Calculated properties

Task: estimate the r2SCAN+U result for CuMn₂O₅ in Cc.
Answer: elastic constant (C46) 1.4 GPa